InP [P42/mnm], (001) surface, 14.6 Å film
functional: HISS
computed band-gap energy: 1.78 eV
measured: InP (phase not stated): band gap 1.35 eV (p-type layer)

ScTi₅Co₆ [Immm], (0 0 1) facet, d_slab = 12.6 Å
functional: DFT-PBEsol
electron work function: 4.27 eV

Be2Zn2TeS3 [Cm]
functional: PET-MAD-S 1.6 (machine-learned potential)
polycrystalline shear wave velocity: 3.212 km/s
Debye temperature from elastic constants: 399.3 K

TiSi3O8 [Pmmm], neutral Si vacancy (site 1 of 3), 36-atom cell
functional: PBEsol+SOC
remark: doubtful: the moment doesn't fit the electron count, so bands are partly filled on this k-mesh
net magnetic moment of the simulation cell (spin only): 3.333 μ_B
largest local spin magnetic moment μ_spin: 0.393 μ_B
highest atom-resolved orbital moment mL in absolute value: 0.003 μ_B

PdGeBi [C2/m], (1 0 0) facet, d_slab = 17.5 Å
functional: DFT-PBEsol
DOS within ~0.2 eV of EF: 0.408 states/eV per atom

HfTiSnS₆ [P1]
functional: HSE06+D3(BJ)
computed band-gap energy: 1.25 eV

Sr₂CoPdN [P4/mmm], Hf_{Sr}, sublattice concentration 1/12
functional: DFT-PBEsol
energy of substitution: -0.73 eV

Ga₃Se₂S [P3m1], Bi_{S} (site 2 of 2), sublattice concentration 1/6
functional: r2SCAN+rVV10
energy of substitution: 2.67 eV

TiTaIr2 [P4/mmm], (110) surface, 6.1 Å film
functional: HISS
computed band-gap energy: 0.00 eV

Cu₈Ge [I4/mmm], Mn_{Cu} (next to 10 Cu and 2 Ge), sublattice concentration 1/24
functional: DFT-PBEsol
DOS within ~0.4 eV of EF: 0.365 states/eV per atom
degree of spin polarisation around EF: -8.84 %
net magnetic moment of the simulation cell (spin only): 3.495 μ_B
largest local spin magnetic moment μ_spin: 3.252 μ_B

ordered AlP₀.₆As₀.₄ [C2], (1 0 0) facet, d_slab = 17.6 Å
functional: DFT (LDA)
computed direct band gap: 0.821 eV

WRh₃ [Pmmn], (0 0 1) facet, d_slab = 9.5 Å
functional: hybrid DFT (HSE06)
remark: doubtful: it includes the strain energy of another functional's geometry
surface energy γ: 2.68 J m⁻²